Computed values

Q: What does r2SCAN give for the (101) surface of LuBa2Cu3O6 (P4/mmm) (7.2 Å film)?
A: The density of states within about 0.2 eV of the Fermi level is 0.404 states/eV per atom.